DFT results

At the r²SCAN level, a neutral vacant germanium site in La2Zn6Ge3 [P-62m, hexagonal] (Ge-rich conditions) shows an unrelaxed E_form of 2.46 eV.
According to r²SCAN, a neutral vacant strontium site in SrPd2Si2 [I4/mmm, tetragonal] (Sr-rich conditions) has an unrelaxed E_form of 3.65 eV and a change in net magnetisation of 0.0 μ_B.
At the r²SCAN level, a neutral S vacancy in Sc2SeS2 [Immm] (S-rich) shows an unrelaxed E_form of 4.42 eV.
At the r²SCAN level, a neutral In vacancy in SrPdIn2 [Cmcm] (In-rich) shows an unrelaxed E_form of 1.68 eV and a change in net magnetisation of 0.0 μ_B.
At the r²SCAN level, a neutral Ba vacancy in Ruddlesden-Popper Ba2SnO4 [I4/mmm] (Ba-rich) shows an unrelaxed E_form of 10.21 eV.
At the r²SCAN level, a neutral vacant yttrium site in Sm2ErYP4 [P2/m, monoclinic] (Y-rich conditions) shows an unrelaxed E_form of 7.85 eV.
At the r²SCAN level, a neutral Cu vacancy in CuO [P42/mmc] (Cu-rich) shows an unrelaxed E_form of 2.77 eV and a change in net magnetisation of 1 μ_B.
At the r²SCAN level, a neutral N vacancy in Ca2PO3N [Pnma] (N-rich) shows an unrelaxed E_form of 4.81 eV and a change in net magnetisation of 1 μ_B.
At the r²SCAN level, a neutral vacant indium site in Pd3In7 [Im-3m, cubic] (Wyckoff 12d, x = 0.25, y = 0, z = 0.5, indium-rich growth) shows an unrelaxed E_form of 1.83 eV and a change in net magnetisation of 0.0 μ_B.
At the r²SCAN level, a neutral S vacancy in CsRh5S8 [C2/m] (site 4i at 0.08 0 0.63, S-rich) shows an unrelaxed E_form of 2.47 eV and a change in net magnetisation of 0.0 μ_B.
According to r²SCAN, a neutral vacant yttrium site in β-Y5Mg24 (8c site (0.19, 0.19, 0.19), under Y-rich conditions) has an unrelaxed E_form of 1.91 eV.
At the r²SCAN level, a neutral vacant tin site in Sc2Ni2Sn [P4/mbm, tetragonal] (Sn-rich conditions) (remark: ends as Ni on Sn's site beside a vacancy of Ni) shows an unrelaxed E_form of 3.19 eV and a change in net magnetisation of 0.0 μ_B.